{"compound": "silicon in germanium (001) strained by +3% and exposed to bismuth at Δμ = −0.05 eV", "method": "VASP (PBE)", "surface energy (E_surf) [J m-2]": 0.304, "critical Δμ for surface clearing [eV]": -0.602, "mean surface stress [N/m]": -0.102, "phase-boundary distance [eV]": 0.55, "seg. energy [eV]": 0.0844}
{"compound": "BaLa2MgO5", "space_group": "I4/mcm", "system": "compare: mixture", "method": "LDA against the same mixture", "LDA energy relative to the mixture of competing phases [meV/atom]": 22}